Calculated properties

Q: What does r²SCAN give for MgCuSTe (P4/mmm)?
A: The density of states within about 0.2 eV of the Fermi level is 0.413 states/eV per atom and the mean Fermi velocity is 4.965 10⁵ m/s.

Q: What does LDA give for Cr1 F6 Ni1 (No. 148)?
A: The net magnetic moment is 0.00 μB per atom.